Within WC, NbVN2 in P-6m2 is found to have a density of electronic states g(E) within roughly 0.2 eV on either side of the Fermi level of 0.169 states/eV per atom and a mean carrier speed at the Fermi energy of 2.406 10⁵ m/s.

Within rSCAN, a sheet of VSe2 (+2% biaxial strain in its plane) is found to have an ionization potential of 5.97 eV.

Within HSE06@PBE, ordered Ge0.5Si2.5N4 in R-3m is found to have a theoretical band gap of 3.75 eV.

Co3Mo2Pt3 in Pmmm was studied in PBEsol, where its average volume per atom equals 13.2 Å³ per atom.

Within PBEsol, ordered MgS0.25Se0.25Te0.5 in Amm2 is found to have a lattice constant a of 8.650 angstrom, a b-axis length of 8.659 angstrom, a c-axis lattice parameter of 12.17 angstrom, a ρ_calc of 3.377 g/cm3 and a mean distance to the closest neighbouring atom of 2.579 angstrom.

K4PCl in R-3m was studied in PET-OMAD-S (machine-learned potential), where its lowest Γ-point phonon frequency excluding acoustic modes (imaginary reported as negative) equals 59.48 cm^-1.

Within SevenNet-0 (machine-learned potential), FNbS2 in Amm2 is found to have an average volume per atom of 25.2 Å³ per atom.

As measured, ZrN (Fm-3m) has a = 4.56 Å (cubic, 298 K) and a density of 7.349 g/cm³ (NaCl type, X-ray density). Within PBE, rocksalt zirconium nitride is found to have a lattice constant a of 4.594 angstrom, a ρ_calc of 7.208 g/cm3, a mean distance to the closest neighbouring atom of 2.297 angstrom, a shortest bond length from Zr to its first coordination sphere of 2.297 angstrom and a longest Zr–neighbour distance in the first coordination sphere of 2.297 angstrom.

Within LDA, NiAs-type molybdenum mononitride is found to have a density of electronic states g(E) within roughly 0.2 eV on either side of the Fermi level of 0.470 states/eV per atom and a mean carrier speed at the Fermi energy of 6.926 10⁵ m/s.

GaSn in R-3m was studied in PBE, where its enthalpy of formation equals 0.07 eV atom⁻¹.

Ge2HfO8Sn in I-4 (+1.6% strain along [001], no Poisson relaxation) was studied in PBEsol, where its electron band mass equals 0.27 m_0.

Within MACE-MPA-0 (machine-learned potential), MnSi2Sr in I4/mmm is found to have a bulk modulus K of 64 GPa.

NbO6Pb2Zr in P4/mmm was studied in MACE-MPA-0 (machine-learned potential), where its average volume per atom equals 14.4 Å³ per atom.

Within PET-MAD-S 1.6 (machine-learned potential), Zn4SSe2Te in Pm (remark: without LO-TO splitting) is found to have an ω_max(Γ) of 282 cm^-1.

O in P3221 was studied in rev-vdW-DF2 (remark: doubtful), where its electron band mass equals 2.84 m_0.

Within SevenNet-0 (machine-learned potential), InO3Sc in R32 is found to have a lowest Γ-point phonon frequency excluding acoustic modes (imaginary reported as negative) of 146.6 cm^-1.